Ru(cymene)(tmm) adsorbed on Ru(0001) precovered with 1.9 tmm per nm², 1.59 nm² cell, cymene: p-cymene, tmm: trimethylenemethane
functional: RPBE//rev-vdW-DF2
remark: the same calculation in rev-vdW-DF2 missed its lab check on clean surfaces
binding energy to the surface (negative if bound): 0.64 eV

Si2N2O (Cmc21), C on N's site next to C on N's site, charge 0, spin 1, about C1 symmetry, nucleus: O with 2 Si at 1.62 Å, 2.77 Å from the atom with the most spin
functional: r²SCAN on HSE06 geometries
remark: in a test radical the isotropic part was over 25% off the all-electron value
Fermi contact hyperfine coupling a_iso of ¹⁷O: -13.8 MHz
electron–nuclear dipolar coupling constant T for ¹⁷O (A∥ = A_iso + 2T): 1.32 MHz

gaseous ZnMe(iPr), name: isopropyl(methyl)zinc
functional: binary-encounter-Bethe (BEB) theory on G0W0 levels//ωB97X-D3(BJ)
remark: this method missed its lab check
maximum of the total ionization cross section σ_ion(E) for electron collisions: 15.5 Å²

gas-phase ion-pair formation e⁻ + Mg(NEt2)(OH) → Mg(OH)⁻ + NEt2⁺ (rearranged) + e⁻
functional: CCSD(T)//ωB97X-D3(BJ)
remark: not checked against measurements
thermochemical threshold Eth(0 K): 7.05 eV

polar dissociation of an isolated AsH2(NiPr2) molecule to AsH(NiPr2)⁺ and H⁻ by electron impact
functional: CCSD(T)//ωB97X-D3(BJ)
remark: not checked against measurements
thermochemical threshold Eth(0 K): 8.42 eV

pristine m-ZrO2(001), ordered monolayer of the alcohol C8H18O (R-OH → RO* + H*, R = octyl, H* on a surface anion)
functional: r²SCAN+rVV10 on rev-vdW-DF2 geometries
remark: not checked against measurements; the surface may rebuild to a lower form; a small difference, which magnifies errors
energy change per molecule added on taking the packing density from 2.48 to 3.73 per nm² (negative if energy is released): -2.7 eV

h-BN (P63/mmc), Al on B's site next to C on B's site, at the measured lattice, charge 0, spin 1/2, about C1 symmetry, nucleus: B with 3 N at 1.45 Å, 2.48 Å from the atom with the most spin
functional: PBEsol on HSE06 geometries
¹¹B isotropic HFCC: 1.23 MHz
A_dip(¹¹B) (A∥ = A_iso + 2A_dip): 1.70 MHz
¹¹B nuclear quadrupole coupling eQV_zz/h: 3.19 MHz
integrated spin magnetization in the atom's Voronoi volume: 0.030 electrons

freestanding HfO2 membrane with (010) faces and 6 cation layers, derived from the polar oIII polymorph (Pca2_1), polar axis: c, adsorbed HF: 2 per face, cell area: 26 Å²
functional: r²SCAN+rVV10
remark: not checked against measurements; the bare film is only metastable
[E(slab + n HF) − E(bare slab) − n E(HF)]/n: -2.630 eV

uncoated AlN(10-10) substrate, ordered monolayer of the carboxylic acid C13H26O2 (R-COOH → RCOO* + H*, R = dodecyl, H* on a surface anion), molecular coverage 3.24 nm⁻², 1 per periodic cell
functional: r²SCAN+rVV10 on rev-vdW-DF2 geometries
remark: this kind of calculation missed its lab check; such changes were mostly too negative
surface-dipole contribution to the work function change on coating (vacuum-level step, no band bending): -1.51 eV

gas-phase reaction Pt(CH3)2(CO)2 + HBr → Pt(CH3)Br(CO)2 + CH4
functional: ωB97M-V//ωB97X-D3(BJ)
quantum tunnelling correction factor at 100 °C from the Eckart model for the highest transition state: 2.3
quantum tunnelling correction factor at 200 °C from the Eckart model for the highest transition state: 1.6
quantum tunnelling correction factor at 300 °C from the Eckart model for the highest transition state: 1.4
quantum tunnelling correction factor at 400 °C from the Eckart model for the highest transition state: 1.3

rutile SnO2 (P42/mnm), N on O's site next to Zn on Sn's site, in its lowest form at each charge
functional: DD-r²SCAN
remark: not checked against measurements
(+3/+2) level relative to the valence band maximum: 2.01 eV
pressure coefficient of ε(+3/+2) − EV: -12 meV/GPa
pressure coefficient of EC − ε(+3/+2): 66 meV/GPa

Si3H8 adsorbed on Si-terminated CoSi2(111) precovered with 3.4 (EtCp) per nm², slab cell with a surface area of 1.49 nm²
functional: rev-vdW-DF2
remark: this method missed its lab check on clean surfaces; the layer has a lower arrangement that the search missed; the clean surface's cell may differ in width
shift in adsorption energy vs. the clean surface (positive if weaker): 0.07 eV

B3 aluminium antimonide, calcium at the aluminum position
functional: DD-RSH-CAM
remark: not converged with the cell's size; spin-orbit coupling matters here, and is left out; a charge may not be stable; this method missed its lab check
(+1/0) level relative to the valence band maximum: 0.03 eV
(+1/0) level's depth below the conduction band minimum: 1.76 eV

alpha-Al2O3 (R-3c), Ru on Al's site, charge +2, spin 3/2, about C3 symmetry, nucleus: Al with 6 O at 1.80 to 2.06 Å, 2.88 Å from the atom with the most spin, mean of 3 alike
functional: HSE06
remark: the isotropic part lacks core polarization
²⁷Al Fermi contact coupling A_iso: 4.39 MHz
²⁷Al anisotropic hyperfine constant b (A∥ = a + 2b): 0.98 MHz

c-elemental silicon, chromium at an interstitial site neighboring substitutional tin, charge +1, spin 5/2, about C2v symmetry, nucleus: Sn with 4 Si at 2.52 to 2.61 Å and 1 Cr at 2.84 Å, part of the defect, 2.84 Å from the atom with the most spin
functional: HSE06
integrated spin magnetization in the atom's Voronoi volume: 0.048 electrons
s-orbital spin population in the atom's PAW sphere: -0.002 electrons
spin-up minus spin-down p occupation in the atom's PAW sphere: 0.013 electrons
d contribution to the site's PAW-sphere spin magnetisation: 0.006 electrons
f-orbital spin population in the atom's PAW sphere: 0.001 electrons

a free-standing (100) film of 6 cation layers cut from polar orthorhombic (Pca21) ZrO2, polar axis c, 1×2 cell, bare, doped with 1 Al for Zr and 1 F for O per 51 Å² cell, dopants in the outermost cation layer
functional: LDA on r²SCAN+rVV10 geometries
remark: the same calculation in r2SCAN+rVV10 missed its lab check; the doped film is only metastable; the doped film is only metastable with the dopants in the middle
energy change on moving Al from the slab center to the given site (negative if downhill): -1.502 eV per Al

TiN(100) with each replaced N exchanged for 2 O, 11.2 per nm², starting from the bare surface, recoil ejection of Ti from the surface, Ti atom 0.44 Å below the topmost atom, with 5 Ti-O bonds to the surface, 11.6 eV recoil along the outward surface normal, 0.71 nm² cell, 0 K, single trajectory
functional: r²SCAN molecular dynamics
normal component of the Ti kinetic energy after 8.05 fs: 10.25 eV
normal component of the Ti kinetic energy after 16.75 fs: 8.49 eV
normal component of the Ti kinetic energy after 24.8 fs: 6.66 eV
normal component of the Ti kinetic energy after 36.21 fs: 4.20 eV
normal component of the Ti kinetic energy after 50.79 fs: 2.49 eV
normal component of the Ti kinetic energy after 67.63 fs: 1.59 eV

the reaction AlH(CH3)2* → AlH(CH3)* + CH3* on Al-terminated γ-TiAl(110) precovered with 7.3 I per nm², 1.37 nm² cell
functional: harmonic transition-state theory on r²SCAN+rVV10//rev-vdW-DF2
remark: the same calculation in rev-vdW-DF2 missed its lab check on clean surfaces' barriers; the layer has a lower arrangement that the search missed; the barrier may be too high, as the path starts above the reactants' lowest state; the surface itself rearranges; counts from the reactant's rearranged layer; the top may be too high, as its layer is in a higher form than the reactant's; the search may have missed a lower arrangement of the layer; may include a further rebuilding of the surface; any barrier to entering the layer is left out; no saddle was found on the path; the slab's lower magnetic state isn't used
log10(reaction probability per collision from the gas) at 300 °C, site blocking by the layer ignored: -4.2

β-Si3N4(0001) terminated with 6.0 NH2 and 6.0 NH groups per nm², reaction N-H* + CoCp(CO)2 → N-Co(CO)2* + CpH (first ligand exchange), in-plane supercell area 1.50 nm²
functional: rev-vdW-DF2//r²SCAN+rVV10
remark: r2SCAN+rVV10 missed its lab check on barriers
Ea from the adsorbed state: 2.05 eV
apparent activation energy (TS relative to the separated reactants): 1.58 eV
reverse activation energy from the adsorbed products: 0.36 eV

amorphous SiO2 with a surface OH density of 4.1 nm⁻², etch step (*O)2SiF2 + HCl(g) + NH3(g) → (*O)SiClF2 + *OH + NH3(g) (HCl breaking the Si-O back bond, with NH3 as the proton's relay; once the site has reacted with 1 HF), cleavage of the 1.61 Å bond of the Si initially coordinated by F at 1.57 and 1.58 Å and O at 1.60 and 1.61 Å, cell area 1.45 nm²
functional: rev-vdW-DF2//r²SCAN+rVV10
remark: not checked against measurements; one patch of a glass that a learned potential made; one site of one small amorphous model; the product is barely a minimum; the surface is metastable, as it has a lower form
reaction energy before product desorption (relative to isolated reactants): -0.70 eV
desorption energy E_des of the volatile product: 0.59 eV

the reaction Al(CH3)2Cl* → Al(CH3)Cl* + CH3* on Al/Rh-terminated RhAl(110) precovered with 7.9 CH3 per nm², 1.01 nm² cell
functional: harmonic transition-state theory on optB88-vdW//rev-vdW-DF2
remark: the same calculation in rev-vdW-DF2 missed its lab check on clean surfaces' barriers; may be too fast, as any rise to the separated fragments isn't counted
log10(k1/s⁻¹), forward step, T = 200 °C: -20.2
log10(k1/s⁻¹), forward step, T = 300 °C: -15.0
log10(k1/s⁻¹), forward step, T = 400 °C: -11.3
log10(reaction probability per collision from the gas) at 300 °C, site blocking by the layer ignored: -26.5

reaction Al(Me-amd)(C2H5)* → Al(C2H5)* + Me-amd* on Al/Cu-terminated η2-CuAl(001) (axes b < c < a), Me-amd: N,N'-dimethylacetamidinate
functional: rev-vdW-DF2
breaking Al-N bond distance at the TS: 3.14 Å
rigid-slab imaginary frequency at the first-order saddle point, given as a positive number: 29 cm⁻¹
ZPE difference between transition state and initial state: 0.01 eV

amorphous Ga-Zn oxide (Ga:Zn = 5:1), O atom (bonded to 2 Ga and 1 Zn at 1.83 to 2.11 Å), defect-free, quenched sample 3
functional: r²SCAN with semicore states
remark: such values missed their lab check; a learned potential made the glass
C_Q(¹⁷O): 4.70 MHz

reaction MoH2(EtCp)2* + O* → MoH2(cyclo[C(CH2CH2)CHCHCHCH])(EtCp)* + OH* on Mo(110) precovered with 9.1 O per nm², slab cell with a surface area of 1.75 nm²
functional: rev-vdW-DF2
breaking C-H bond distance at the TS: 1.48 Å
H-O bond length in the transition state (forming bond): 1.20 Å
rigid-slab imaginary frequency at the first-order saddle point, given as a positive number: 1365 cm⁻¹
net Bader charge of the adsorbate at the transition state: -1.63 e
ZPE difference between transition state and initial state: -0.13 eV